Task: estimate the SevenNet-l3i5+D3(BJ) (machine-learned potential) result for the (100) Rb2MgCl2I2 surface in I4/mmm, tetragonal (5.1 Å film).
Answer: surface formation energy 0.2 J m-2

Q: What does vdW-DF3-opt1 give for the (11-20) SrZn2In surface in R3m, rhombohedral (8.8 Å film) (remark: doubtful: it includes the strain energy of another functional's geometry)?
A: The surface formation energy is 0.8 J m-2.